Compound  Symmetry  Case  Theory  Result
tetragonal UCu<sub>2</sub>Si<sub>2</sub>  P4/nmm, No. 129  neutral copper on the uranium site, calculated in a cell of 30 atoms  GGA-PBEsol  mean outward displacement of first-shell atoms from the defect site 0.003 angstrom; largest displacement magnitude among host-lattice atoms 0.112 angstrom
rhombohedral KBrF<sub>6</sub> (potassium hexafluorobromate)  R-3m, No. 166  (11-20)-oriented surface, slab thickness = 11.5 Å  optPBE-vdW  EA 4.54 eV